- AlRu3Gd2 in P6_3/mmc, no. 194: r2SCAN meta-GGA elongation of the equilibrium shape 1, flatness of the equilibrium shape 1.07, share of the equilibrium shape on its main form of face 23 %, mean surface energy of the equilibrium shape 1.72 J/m², formation energy of a 5 nm particle -0.194 eV per atom, sphericity of the equilibrium shape 0.98
- NbZr2C3 in Pnma, no. 62: r2SCAN meta-GGA elongation of the equilibrium shape 1, flatness of the equilibrium shape 1, mean surface energy of the equilibrium shape 1.565 J/m², formation energy of a 5 nm particle -0.707 eV per atom, sphericity of the equilibrium shape 0.81
- Zn2CdMg2Te5 in I-4m2, no. 119: r2SCAN+rVV10 elongation of the equilibrium shape 1, flatness of the equilibrium shape 1.04, share of the equilibrium shape on its main form of face 62 %, mean surface energy of the equilibrium shape 0.43 J/m², formation energy of a 5 nm particle -0.603 eV per atom, sphericity of the equilibrium shape 0.917
- MnMgB2O5 in P-1, no. 2: r2SCAN meta-GGA elongation of the equilibrium shape 1.2, flatness of the equilibrium shape 1.61, share of the equilibrium shape on its main form of face 44 %, mean surface energy of the equilibrium shape 0.68 J/m², formation energy of a 5 nm particle -2.524 eV per atom, sphericity of the equilibrium shape 0.777
- IrRb2F6 in P-3m1, no. 164: r2SCAN meta-GGA elongation of the equilibrium shape 1, flatness of the equilibrium shape 1.44, share of the equilibrium shape on its main form of face 43 %, mean surface energy of the equilibrium shape 0.202 J/m², formation energy of a 5 nm particle -2.407 eV per atom, sphericity of the equilibrium shape 0.89
- ZrSiO4 in I41/amd: r2SCAN+rVV10 elongation of the equilibrium shape 1.39, flatness of the equilibrium shape 1, share of the equilibrium shape on its main form of face 51 %, mean surface energy of the equilibrium shape 1.55 J/m², formation energy of a 5 nm particle -3.340 eV per atom, sphericity of the equilibrium shape 0.90
- Na2ZnP2O7 in P21/c: r2SCAN meta-GGA (remark: with most of the surface rearranged) elongation of the equilibrium shape 1.56, flatness of the equilibrium shape 1.06, share of the equilibrium shape on its main form of face 52 %, mean surface energy of the equilibrium shape 0.492 J/m², formation energy of a 5 nm particle -2.257 eV per atom, sphericity of the equilibrium shape 0.88
- PdMg5 in P-62m, no. 189: r2SCAN meta-GGA elongation of the equilibrium shape 1.2, flatness of the equilibrium shape 1, share of the equilibrium shape on its main form of face 41 %, mean surface energy of the equilibrium shape 0.80 J/m², formation energy of a 5 nm particle -0.105 eV per atom, sphericity of the equilibrium shape 0.96